Computed values

With a learned potential, we obtain for Al3Li3S2Se4 (No. 33) (pair: S Se) a minimum ΔE_swap for one atom pair (MLIP energies and geometries, no DFT relaxation) of 0.00 eV and a ΔE of the lowest-energy other atomic arrangement vs. the reference crystal by machine-learning force field (minimal cells, or any cell if clearly more stable than the reference, MLFF-relaxed and not DFT-relaxed) of -1 meV per atom. With a learned potential, we obtain for Mn3O8Si (No. 3) (pair: Mn Si) a minimum ΔE_swap for one atom pair (MLIP energies and geometries, no DFT relaxation) of -0.08 eV and a ΔE of the lowest-energy other atomic arrangement vs. the reference crystal by machine-learning force field (minimal cells, or any cell if clearly more stable than the reference, MLFF-relaxed and not DFT-relaxed) of -6 meV per atom. Calculations on Be2Li5N3 (No. 2) (pair: Be Li) with a learned potential yield a minimum ΔE_swap for one atom pair (MLIP energies and geometries, no DFT relaxation) of 0.27 eV and a ΔE of the lowest-energy other atomic arrangement vs. the reference crystal by machine-learning force field (minimal cells, or any cell if clearly more stable than the reference, MLFF-relaxed and not DFT-relaxed) of 49 meV per atom. Calculations on AlFe3Lu2 (No. 194) (pair: Al Fe) with a learned potential yield a minimum ΔE_swap for one atom pair (MLIP energies and geometries, no DFT relaxation) of 0.18 eV and a ΔE of the lowest-energy other atomic arrangement vs. the reference crystal by machine-learning force field (minimal cells, or any cell if clearly more stable than the reference, MLFF-relaxed and not DFT-relaxed) of 16 meV per atom.